First-principles data

| Formula | Symmetry | System | Method | Phonon thermal conductivity κph in the direction where it is highest, from the Boltzmann equation with r2SCAN at 300 K [W/m·K] | Isotopically pure average lattice thermal conductivity at 300 K (r2SCAN, BTE) [W/m·K] | Fractional four-phonon contribution to the inverse lifetime of heat-carrying phonons at 300 K from Boltzmann transport theory at the r2SCAN level [%] | Mean free path above which phonons carry half of the heat at 300 K (Boltzmann transport, r²SCAN) [nm] | κph,a (300 K, r2SCAN BTE) [W/m·K] | Lattice contribution to the thermal conductivity along b at 300 K (Boltzmann transport, r2SCAN meta-GGA) [W/m·K] |
|---|---|---|---|---|---|---|---|---|---|
| Ba2AuP (barium gold phosphide) | Fm-3m, No. 225 | temperature: 300 | r2SCAN+rVV10 | 1.27 | 1.27 | 14.7 | 5.3 | 1.27 | 1.27 |
| K2CuAl3Te6 (potassium copper aluminum telluride) | C2/c, No. 15 | temperature: 300 | r2SCAN | 0.43 | 0.35 | 26.5 | 1.4 | 0.43 | 0.40 |